DFT results

| compound | symmetry | case | functional | remark | result |
|---|---|---|---|---|---|
| monoclinic Li2ZrO3 | - | +3% isotropic strain within the (001) plane | GLLB-SC | doubtful | hole mass (harmonic mean over directions) 1.743 m_e |
| tetragonal LiZnPO4 | I-4 | - | GLLB-SC | - | hole mass (harmonic mean over directions) 3.509 m_e |
| γ-LiAlO2 | - | - | LDA | - | hole mass (harmonic mean over directions) 2.475 m_e |
| tetragonal Ga2Al3As5 (gallium aluminum arsenide) | I-4m2 | under biaxial strain of +1.6% in the (001) plane, other dimensions fixed | r2SCAN+D3(BJ) | - | hole mass (harmonic mean over directions) 0.235 m_e; energy relative to the unstrained cell 6.004 meV/atom; mean in-plane stress, positive in tension 2.626 GPa |
| wolframite-type ScNbO4 | P2/c | - | r2SCAN | doubtful | hole mass (harmonic mean over directions) 2.645 m_e |
| W2Se3S | - | sheet, +0.5% biaxial strain in its plane | r2SCAN+rVV10 | - | hole mass (harmonic mean over directions) 0.424 m_e; energy relative to the unstrained cell 0.752 meV/atom; mean in-plane stress, positive in tension 0.820 N/m |
| monoclinic MgCdZn2O4 (magnesium cadmium zinc oxide) | Pm | applied [100]–[010] shear of +3% | PBEsol | - | hole mass (harmonic mean over directions) 0.506 m_e; energy relative to the unstrained cell 1.101 meV/atom; shear stress 0.873 GPa |
| monoclinic HfZr2TiO8 (hafnium zirconium titanium oxide) | P2 | applied [010]–[001] shear of +1.5% | PBEsol | doubtful | hole mass (harmonic mean over directions) 2.897 m_e |
| rhombohedral In4GaAl2P7 (indium gallium aluminum phosphide) | R3m | pressurized to 2 GPa | PBEsol | - | hole mass (harmonic mean over directions) 0.240 m_e |
| monoclinic Sr2ZrHfO6 (strontium zirconium hafnium oxide) | C2/m | - | PBE | doubtful | hole mass (harmonic mean over directions) 2.237 m_e |
| BiSb3Se3Te3 | - | free-standing 2D crystal, +2.4% in-plane biaxial strain | PBEsol | - | hole mass (harmonic mean over directions) 0.722 m_e; energy relative to the unstrained cell 7.904 meV/atom; mean in-plane stress, positive in tension 1.810 N/m |
| YScIn2N4 | Pmm2 | -0.8% uniaxial strain along [100] | optB88-vdW | doubtful | hole mass (harmonic mean over directions) 0.688 m_e |
| monoclinic SnWO5 (tin tungsten oxide) | Pm | applied [001]–[010] shear of +3% | PBEsol | - | hole mass (harmonic mean over directions) 2.132 m_e; shear stress 1.370 GPa |
| cuprite-type Ag2O | - | - | r2SCAN | doubtful: the gap is so narrow that the bands may be inverted | hole mass (harmonic mean over directions) 0.529 m_e |
| YAP (YAlO3) | - | uniaxially strained by +2% along [001] | PBEsol | - | hole mass (harmonic mean over directions) 0.977 m_e; energy relative to the unstrained cell 3.500 meV/atom; uniaxial stress, positive in tension 5.784 GPa |
| InAlO3 | P63/mmc | +0.75% biaxial strain in the (0001) plane | PBEsol | - | hole mass (harmonic mean over directions) 1.403 m_e; energy relative to the unstrained cell 1.086 meV/atom; mean in-plane stress, positive in tension 2.359 GPa |
| tetragonal Sr2HfSnO6 (strontium hafnium tin oxide) | P4/mmm | - | r2SCAN | doubtful | hole mass (harmonic mean over directions) 1.392 m_e |
| trigonal Ga2AlP3 (gallium aluminum phosphide) | P3m1 | - | r2SCAN | - | hole mass (harmonic mean over directions) 0.326 m_e |
| tetragonal BaSrHfSnO6 | P4_2/m | - | LAK | doubtful | hole mass (harmonic mean over directions) 1.368 m_e |
| monoclinic ZnSn2GeO4 | Cm | pressurized to 8 GPa | SCAN | doubtful | hole mass (harmonic mean over directions) 1.713 m_e |
| cubic SrZrO3 | Pm-3m | - | PW91 | doubtful | hole mass (harmonic mean over directions) 1.284 m_e |
| rhombohedral Sr2OSe | R-3m | - | PBE+D3(BJ) | - | hole mass (harmonic mean over directions) 0.511 m_e |
| rhombohedral Li2NbSbO6 | R-3 | - | WC | - | hole mass (harmonic mean over directions) 2.116 m_e |
| In4Se3S | P3m1 | - | r2SCAN+D4 | - | hole mass (harmonic mean over directions) 0.209 m_e |
| monoclinic Ta2O5 (tantalum oxide) | C2/m | under biaxial strain of +2% in the (100) plane, other dimensions fixed | PBE | - | hole mass (harmonic mean over directions) 1.330 m_e; energy relative to the unstrained cell 7.414 meV/atom; mean in-plane stress, positive in tension 3.414 GPa |
| Cd4HgSe5 | P63mc | - | r2SCAN | - | hole mass (harmonic mean over directions) 0.278 m_e; energy relative to the P3m1 order with 20% unlike pairs 0.075 meV/atom |
| GeSi3 | P3m1 | +1.5% biaxial strain in the (0001) plane | LDA | doubtful: the gap is so narrow that the bands may be inverted | hole mass (harmonic mean over directions) 0.191 m_e |
| monoclinic CuMn2BiSe4 (copper manganese bismuth selenide) | Cm | uniaxially strained by +2% along [010] | PBEsol | - | hole mass (harmonic mean over directions) 1.234 m_e; largest spin moment on one atom 3.887 μB; energy relative to the unstrained cell 1.220 meV/atom; uniaxial stress, positive in tension 0.831 GPa |
| tetragonal ZnTa2O6 (zinc tantalum oxide) | P4_2/mnm | - | LDA | - | hole mass (harmonic mean over directions) 1.861 m_e |
| monoclinic HfZrO4 (hafnium zirconium oxide) | Pc | +2% isotropic strain within the (100) plane | r2SCAN | - | hole mass (harmonic mean over directions) 1.520 m_e |
| monoclinic ZrCl4 (zirconium chloride) | P2/c | - | GLLB-SC | doubtful | hole mass (harmonic mean over directions) 1.938 m_e |
| trigonal GaAl2PAs2 | P3m1 | - | PBEsol+D3 | - | hole mass (harmonic mean over directions) 0.197 m_e |